First-principles data

Within r²SCAN+rVV10, Ba$_{3}$GaAs (C2/m) is found to have a Ba-5d N(E$_{F}$) per eV per Ba atom of 0.22, a Ga-4s N(E$_{F}$) per eV per Ga atom of 0.012, a Ga-4p N(E$_{F}$) per eV per Ga atom of 0.23, an As-4s N(E$_{F}$) per eV per As atom of 0.007 and an As-4p N(E$_{F}$) per eV per As atom of 0.039.

Within r²SCAN+U, Fe$_{9}$O$_{10}$ (P$\bar{1}$) is found to have an electron effective mass in a direction tilted 22 degrees from the a axis of 29 m_0 and an electron effective mass along a direction 27° from the reciprocal axis c* of 31 m_0.

Within r2SCAN meta-GGA, Hf2CuGa3 (Cm) is found to have a shear modulus G of 72.3 GPa, a Young's modulus E of 184 GPa, a lateral contraction ratio ν of 0.27, a ρ$_{calc}$ of 10.7 g/cm^3, a bulk modulus (K) of 134 GPa and a Ranganathan–Ostoja-Starzewski anisotropy index of 0.88.

Y2CoZn (P21/m) was studied in r2SCAN meta-GGA, where its total magnetic moment per atom equals 0.00 μB/atom.

Within r2SCAN meta-GGA, BaPt$_{3}$In$_{4}$ (P4/mmm) is found to have an average atomic basin volume of barium from Bader analysis of 25.6 Å3, an average atomic basin volume of platinum from Bader analysis of 27.1 Å3 and an average atomic basin volume of indium from Bader analysis of 20.1 Å3.

Zr$_{2}$TaRh$_{3}$ (Immm) was studied in r2SCAN meta-GGA, where its spectral reflectance R(λ) at 450 nm equals 49 %, its spectral reflectance R(λ) at 550 nm equals 51 %, its spectral reflectance R(λ) at 633 nm equals 52 % and its spectral reflectance R(λ) at 650 nm equals 51 %.

Within r2SCAN meta-GGA, Ti$_{4}$Zn$_{2}$In$_{3}$ (C2/m) is found to have a per-atom electron population of the occupied Ti(3d) states of 3.0, a mean energy of the filled titanium 3d states measured from the Fermi level of -1.44 eV, a per-atom electron population of the occupied Zn(3d) states of 9.9, a mean energy of the filled zinc 3d states measured from the Fermi level of -7.37 eV, a per-atom electron population of the occupied In(5s) states of 1.2 and a mean energy of the filled indium 5s states measured from the Fermi level of -6.25 eV.

Within r2SCAN meta-GGA, CeTcIrSi$_{2}$ (I$\bar{4}$m2) is found to have a Ce-5d N(E$_{F}$) per eV per Ce atom of 0.56, a Ce-4f N(E$_{F}$) per eV per Ce atom of 1.29, a Tc-4d N(E$_{F}$) per eV per Tc atom of 0.88, an Ir-5d N(E$_{F}$) per eV per Ir atom of 0.23 and a Si-3p N(E$_{F}$) per eV per Si atom of 0.18.

Within r2SCAN meta-GGA, Li$_{3}$EuMnN$_{3}$ (R$\bar{3}$) is found to have a hole effective mass in the ab plane of 9.0 m_0.

Within r²SCAN+U, Cu$_{2}$Cr$_{2}$O$_{7}$ (C2/c) is found to have a nearest-neighbour Cr–O distance of 1.63 Å and a nearest-neighbour Cu–O distance of 1.92 Å.

Within r2SCAN meta-GGA, Pt$_{2}$MnGa (P4/mmm) is found to have a Mn spin moment magnitude (with SOC) of 4.02 Bohr magnetons.

Y$_{3}$Ni$_{2}$Si$_{4}$ (C2/m) was studied in r2SCAN meta-GGA, where its B$_{0}$ equals 111 GPa.

Pb$_{2}$HgCl$_{6}$ (Pnnm) was studied in r²SCAN+rVV10, where its average atomic basin volume of lead from Bader analysis equals 24.5 Å3, its average atomic basin volume of mercury from Bader analysis equals 19.9 Å3 and its average atomic basin volume of chlorine from Bader analysis equals 33.2 Å3.

MgMnP (Pnma) was studied in r2SCAN meta-GGA, where its nearest-neighbour Mn–P distance equals 2.43 Å and its nearest-neighbour Mg–P distance equals 2.65 Å.

Within r2SCAN meta-GGA, YZnGa (Immm) is found to have a plasma frequency of 4.42 eV, a root-mean-square Fermi velocity of 5.13 ×10⁵ m/s, a λ × ρ$_{0}$ of 14.1 ×10⁻¹⁶ Ω m², a lowest Drude plasma frequency of 3.94 eV, a plasma frequency along the direction where it is highest of 4.72 eV and a resistivity × MFP along the best axis of 12.1 ×10⁻¹⁶ Ω m².

Within r²SCAN shifted to the HSE06 gap with spin–orbit coupling, Cs2LiLaAt6 (Fm-3m) is found to have a direct absorption edge (α = 10 μm⁻¹) of 3.33 eV, a linear absorption coefficient (direct transitions, 589 nm) of 0.00 per μm and a theoretical maximum power conversion efficiency of a 0.5 μm thick solar cell from direct absorption of 3.4 %.

ClF$_{3}$ (Pnma) was studied in r²SCAN+rVV10, where its energy above the hull (EAH) equals 0.0 meV/atom, its crystal binding energy relative to isolated atoms equals 1.73 eV per atom and its ρ$_{calc}$ equals 2.78 g/cm^3. As measured, it has a density of 2.53 g/cm³ (solid, 153 K).

Sr$_{4}$N$_{2}$Se (Cmcm) was studied in r2SCAN meta-GGA, where its E$_{form}$ equals -1.14 eV per atom.

V$_{6}$Mo$_{3}$Ru (P2$_{1}$/m) was studied in r2SCAN meta-GGA, where its atomic volume equals 13.9 A^3/atom.

Within r²SCAN+U, MnFeV$_{4}$O$_{12}$ (C2) is found to have a local magnetic moment on Mn of 4.10 Bohr magnetons and a local magnetic moment on Fe of 3.44 Bohr magnetons.

C$_{12}$H$_{14}$Cl$_{6}$N$_{2}$Pu (P$\bar{1}$) was studied in r²SCAN+rVV10, where its per-atom electron population of the occupied Pu(5f) states equals 4.9, its Pu 5f-band center vs. VBM (occupied states) equals -1.08 eV, its per-atom electron population of the occupied C(2p) states equals 2.8, its C 2p-band center vs. VBM (occupied states) equals -4.99 eV, its per-atom electron population of the occupied Cl(3p) states equals 5.4 and its Cl 3p-band center vs. VBM (occupied states) equals -1.68 eV.

Ni$_{2}$FeTi$_{3}$(PO$_{4}$)$_{6}$ (R3) was studied in HSE06 hybrid DFT, where its largest absolute integrated magnetization in any Fe atomic sphere equals 3.45 Bohr magnetons and its largest absolute integrated magnetization in any Ni atomic sphere equals 1.77 Bohr magnetons.

Within HSE06 hybrid DFT, CaPbCdO2Cl2 (Cm) is found to have a calculated direct band gap of 4.14 eV, a calculated band gap with SOC of 3.84 eV and a calculated E$_{g}$^dir (with SOC) of 3.91 eV.

Ba$_{4}$LaTiNb$_{3}$O$_{15}$ (P3m1) was studied in HSE06 hybrid DFT, where its calculated energy gap equals 4.09 eV.

CsRb$_{2}$SbI$_{6}$ (R3) was studied in r²SCAN+rVV10, where its E$_{form}$ equals -1.15 eV per atom.

NaHgNpCl6 (P312) was studied in r²SCAN+rVV10, where its Hg spin moment magnitude (with SOC) equals 0.29 Bohr magnetons, its Np spin moment magnitude (with SOC) equals 2.93 Bohr magnetons and its total spin magnetic moment with spin-orbit coupling equals 3.86 μB per formula unit.

PbSF (Cmce) was studied in r²SCAN+rVV10, where its atomic volume equals 20.2 A^3/atom.

Within r2SCAN meta-GGA, V4GaC2S (P-6m2) is found to have a λ$_{dip}$ (reflectance) of 660 nm and a R at the reflectance dip of 48 %.

Within r2SCAN meta-GGA, CaMgSi (P4/nmm) is found to have an average QTAIM charge of Ca of 1.37 e, an average QTAIM charge of Mg of 1.51 e and an average QTAIM charge of Si of -2.87 e.

Within HSE06 hybrid DFT, CsCuScF$_{6}$ (Imma) is found to have a calculated direct band gap of 4.68 eV.

Within r2SCAN meta-GGA, HfTi2Fe3 (P4/mmm) is found to have a per-atom electron population of the occupied Hf(5d) states of 3.2, a mean energy of the filled hafnium 5d states measured from the Fermi level of -2.76 eV, a per-atom electron population of the occupied Ti(3d) states of 2.9, a mean energy of the filled titanium 3d states measured from the Fermi level of -2.21 eV, a per-atom electron population of the occupied Fe(3d) states of 7.0 and a mean energy of the filled iron 3d states measured from the Fermi level of -1.88 eV.

Fr$_{2}$TlF$_{3}$ (Cmcm) was studied in HSE06 hybrid DFT, where its calculated direct band gap equals 3.65 eV, its calculated band gap with SOC equals 3.41 eV and its calculated E$_{g}$^dir (with SOC) equals 3.49 eV.